DFT results

Crystal; Space group; Theory; Atomic volume [Å3/atom]
RaZrO3; Pm-3m; PET-MAD-S 1.6 (machine-learned potential); 15.6